compound, symmetry, theory, remark, bulk modulus [GPa]
As4 Ge1 O2 Ti3, P1, MACE-MPA-0 (machine-learned potential), doubtful, 11